{"compound": "Cu9 Rb2 S6", "space_group": "P2", "method": "DFT (r2SCAN)", "E_form [eV atom⁻¹]": -0.48}
{"compound": "YOBr", "space_group": "Pmmn", "method": "DFT (r2SCAN)", "E_form [eV atom⁻¹]": -3.17}
{"compound": "Al4 Ba1 Pt3", "space_group": "P4/mmm", "method": "DFT (r2SCAN)", "E_form [eV atom⁻¹]": -0.98}
{"compound": "Sr(OH)Cl (strontium chloride hydroxide)", "space_group": "P6_3mc", "method": "DFT (r2SCAN)", "E_form [eV atom⁻¹]": -2.35}